First-principles data

Pd₆PtZn [P4/mmm, tetragonal] was studied in r2SCAN meta-GGA, where its zz component of the Zn electric-field-gradient tensor in its principal axis system equals -0.77 ×10²¹ V/m², its EFG asymmetry parameter η at the Zn site equals 0.00, its magnitude of the Zn quadrupole coupling constant equals 2.28 MHz and its highest Zn NQR frequency equals 0.685 MHz.